crystal	space group	system	functional	result
ScTi5Co6	Immm	neutral antisite scandium on the cobalt sublattice (ScCo) (next to 6 Co, 1 Sc and 7 Ti), 24 atoms per supercell, pure elements as reference	r2SCAN	formation energy 2.96 eV
ThPtAl	P31m	neutral platinum vacancy (VPt) (9-fold site), 54-atom supercell	r2SCAN	density of states within about 0.4 eV of the Fermi level 0.477 states/eV per atom
Y2Hf2N3	C2/m	(010) surface, 8.4 Å film	r2SCAN	density of states within about 0.2 eV of the Fermi level 0.451 states/eV per atom
InB4Sb5	Imm2	(100) face, 5.6 Å thick film	PBEsol	surface energy 0.50 J/m2